Calculations on an O atom (bonded to 1 In, 1 Ga and 2 Zn at 1.94 to 2.27 Å) in amorphous 2:1:3 indium-gallium-zinc oxide (defect-free, quenched sample 6) with r2SCAN with semicore states (remark: such values missed their lab check; a learned potential made the glass; the sign means little, as η is near 1) yield a ¹⁷O quadrupolar coupling constant C_Q of 1.98 MHz.
With HSE06 on r2SCAN geometries, we obtain for an O atom (neighbours Ga at 1.82 Å (which has 4 O), Ga at 1.90 Å (5 O), Ga at 1.96 Å (5 O); 2.24 Å from the defect) at an O vacancy holding one H (charge +1; as H on metal; the missing O was bonded to 1 In and 3 Ga; nearest metals Ga at 1.9 Å, Ga at 2.1 Å, Ga at 2.5 Å, In at 2.5 Å and Ga at 3.2 Å) in amorphous In-Ga-Zn oxide (In:Ga:Zn = 1:4:1) (remark: such values missed their lab check; a learned potential made the glass) a ¹⁷O quadrupolar coupling constant C_Q of 4.82 MHz and an electric field gradient asymmetry parameter of 0.49.